{"compound": "Te3Se", "space_group": "C2/m", "method": "r2SCAN+rVV10", "electronic density of states N(E_F) with SO coupling [per eV per atom]": 0.50}
{"compound": "AsTe3", "space_group": "Cmmm", "method": "r2SCAN+rVV10", "electronic density of states N(E_F) with SO coupling [per eV per atom]": 0.52}
{"compound": "Pd2CrTe6", "space_group": "C2/m", "method": "r2SCAN+rVV10", "electronic density of states N(E_F) with SO coupling [per eV per atom]": 0.26}
{"compound": "YAu2In", "space_group": "P63/mmc", "method": "r²SCAN", "electronic density of states N(E_F) with SO coupling [per eV per atom]": 0.46}
{"compound": "TiAu8Al2", "space_group": "C2/m", "method": "r²SCAN", "electronic density of states N(E_F) with SO coupling [per eV per atom]": 0.33}
{"compound": "MgPt", "space_group": "Pm-3m", "method": "r²SCAN", "electronic density of states N(E_F) with SO coupling [per eV per atom]": 0.47, "E_coh (SOC) [eV per atom]": 4.27}
{"compound": "NiIrSb", "space_group": "P4/nmm", "method": "r²SCAN", "electronic density of states N(E_F) with SO coupling [per eV per atom]": 0.13}
{"compound": "CaSc5Bi6", "space_group": "C2/m", "method": "r2SCAN+rVV10", "electronic density of states N(E_F) with SO coupling [per eV per atom]": 0.19}
{"compound": "La5Si5I3", "space_group": "C2/m", "method": "r2SCAN+rVV10", "electronic density of states N(E_F) with SO coupling [per eV per atom]": 0.34}
{"compound": "Nd3Pt4", "space_group": "R-3", "method": "r²SCAN", "electronic density of states N(E_F) with SO coupling [per eV per atom]": 0.45}
{"compound": "TiTaPdCu", "space_group": "P4mm", "method": "r²SCAN", "electronic density of states N(E_F) with SO coupling [per eV per atom]": 0.53}
{"compound": "Nb4PTe4", "space_group": "Pbam", "method": "r2SCAN+rVV10", "electronic density of states N(E_F) with SO coupling [per eV per atom]": 0.29}
{"compound": "HoPd2Sn", "space_group": "Fm-3m", "method": "r²SCAN", "electronic density of states N(E_F) with SO coupling [per eV per atom]": 0.45}
{"compound": "Sc5GeSb2", "space_group": "Pnma", "method": "r²SCAN", "electronic density of states N(E_F) with SO coupling [per eV per atom]": 0.76}
{"compound": "Au6Zn", "space_group": "R-3m", "method": "r²SCAN", "electronic density of states N(E_F) with SO coupling [per eV per atom]": 0.29}
{"compound": "AlTa3N4", "space_group": "Pm-3m", "method": "r²SCAN", "electronic density of states N(E_F) with SO coupling [per eV per atom]": 0.43, "E_coh (SOC) [eV per atom]": 6.51}
{"compound": "Hf2IrPt", "space_group": "Cmcm", "method": "r²SCAN", "electronic density of states N(E_F) with SO coupling [per eV per atom]": 0.47, "E_coh (SOC) [eV per atom]": 6.96}
{"compound": "Y2MgSn", "space_group": "P4/mmm", "method": "r²SCAN", "electronic density of states N(E_F) with SO coupling [per eV per atom]": 0.56}
{"compound": "Hf2CoB2", "space_group": "Cmmm", "method": "r²SCAN", "electronic density of states N(E_F) with SO coupling [per eV per atom]": 0.36, "E_coh (SOC) [eV per atom]": 6.56}
{"compound": "UPdIn", "space_group": "P-62m", "method": "r²SCAN", "electronic density of states N(E_F) with SO coupling [per eV per atom]": 0.88}
{"compound": "CaCo2PtSi2", "space_group": "Imma", "method": "r²SCAN", "electronic density of states N(E_F) with SO coupling [per eV per atom]": 0.17, "E_coh (SOC) [eV per atom]": 4.97}
{"compound": "Heusler Ru2HfAl", "method": "r²SCAN", "electronic density of states N(E_F) with SO coupling [per eV per atom]": 0.89, "E_coh (SOC) [eV per atom]": 6.25}
{"compound": "Ag2Sn", "space_group": "I4/mmm", "method": "r²SCAN", "electronic density of states N(E_F) with SO coupling [per eV per atom]": 0.31}
{"compound": "Ba3Ir2Ga4", "space_group": "C2/m", "method": "r²SCAN", "electronic density of states N(E_F) with SO coupling [per eV per atom]": 0.61}